First-principles data

HSE predicts that Mg on Si's site in 4H-SiC (space group P63mc) (4H polytype, charge -1, spin 1/2, on the quasi-cubic site of Si, about Cs symmetry, nucleus: C with 4 Si at 1.88 to 1.90 Å, 2.88 Å from the atom with the most spin, mean of 2 alike) has an isotropic HFCC for ¹³C of 12.0 MHz, a ¹³C anisotropic hyperfine parameter b (A∥ = a + 2b) of 7.04 MHz, a Voronoi spin population of the atom of 0.062 electrons, a s-projected spin magnetization within the atom's PAW sphere of 0.003 electrons and a p-orbital spin population in the atom's PAW sphere of 0.037 electrons.
HSE gives O_{C} in cubic diamond (carbon) (charge -1, spin 1/2, about Cs symmetry, nucleus: C with 4 C at 1.47 to 1.55 Å, 1.47 Å from the atom with the most spin, mean of 2 alike) an isotropic HFCC for ¹³C of -24.8 MHz, a ¹³C anisotropic hyperfine parameter b (A∥ = a + 2b) of 0.97 MHz, a Voronoi spin population of the atom of -0.006 electrons, a s-projected spin magnetization within the atom's PAW sphere of -0.004 electrons and a p-orbital spin population in the atom's PAW sphere of -0.016 electrons.